formula & symmetry & theory & density [g/cm³] & mean distance to the nearest neighbour [Å] & lattice constant a [Å] & lattice constant b [Å] & lattice constant c [Å] & β of the conventional cell [°] \\
\hline
Al2 In1 P3 & No. 12 & r2SCAN meta-GGA & 3.217 & 2.325 & 13.53 & 3.942 & 11.33 & 116.6 \\